| Compound | Symmetry | Method | Mean atomic volume [Å3/atom] |
|---|---|---|---|
| iron oxide (Fe₇O₁₂) | Im3̄, No. 204 | r2SCAN meta-GGA | 10.3 |
| Ni2Ge3O8 | C2/m | r²SCAN+U | 10.2 |